In the lab, ZnS (phase not stated) shows a band gap of 3.66 eV (300 K, direct). At the HSE level, B1 zinc sulphide shows a calculated E_gap of 0.73 eV. At the HSE level, Br6HfMg (P-31c) shows a calculated E_gap of 4.30 eV. According to r²SCAN, Ba2HfO6Ta (P6_3/mmc) has a calculated E_gap of 0.51 eV. At the an optimally tuned hybrid with spin-orbit coupling level, CaF2KNSr (P3m1) shows a calculated E_gap of 3.28 eV. According to G0W0 with spin-orbit coupling, AlInN4SnZn (Pc) has a calculated E_gap of 2.25 eV. According to r²SCAN, CdO6Sn2Zn (R3) has a calculated E_gap of 1.97 eV. At the HSE level, W5O12F6 (P1) shows a calculated E_gap of 3.97 eV. According to HSE, thallium magnesium fluoride (P6_3/mmc) has a calculated E_gap of 5.82 eV. At the HSE level, BN3Sr3 (P4/mmm) shows a calculated E_gap of 1.34 eV. At the HSE level, Ba2IrKO6 (P2_1/c) shows a calculated E_gap of 1.20 eV. At the HSE level, Cd4InLiMgS12Zn5 (P2/m) shows a calculated E_gap of 2.72 eV. According to HSE, Y8O10(O2)F2 (Cm) has a calculated E_gap of 5.76 eV. According to HSE, GeKNbO5 (P-1) has a calculated E_gap of 4.73 eV. According to HSE, lithium metathioborate (I-42d) has a calculated E_gap of 3.36 eV. According to HSE, GeNaSe5Sr5 (Cm) has a calculated E_gap of 1.98 eV. At the r²SCAN level, Au4C3Ta5 (P-3m1) shows a calculated E_gap of 0.00 eV. Measurements on AuGa (Pnma) find a band gap of 0 eV (B31, a metal, no gap). At the r²SCAN level, AuGa (Pnma) shows a calculated E_gap of 0.00 eV. According to G0W0 with spin-orbit coupling, In4AsP3 (P-43m) has a calculated E_gap of 1.09 eV. At the r²SCAN level, lutetium monoselenide (R3m) shows a calculated E_gap of 0.00 eV. According to r²SCANh, K16PdTi15S40 (P1) has a calculated E_gap of 1.33 eV. According to r²SCAN, BaO4Sb2 (C2/m) has a calculated E_gap of 3.44 eV. At the GW (G0W0@r²SCAN) level, In3LuO6 (I2_12_12_1) (start: r²SCAN) shows a calculated E_gap of 3.46 eV. Experiment gives V2O5 (orthorhombic, Pmmn) an optical gap of 2.2 eV (single crystal, optical absorption edge). At the HSE level, vanadium(V) oxide (P4mm) shows a calculated E_gap of 2.48 eV. At the r²SCANh level, C9GdHf16N36Ta (P3m1) shows a calculated E_gap of 3.40 eV.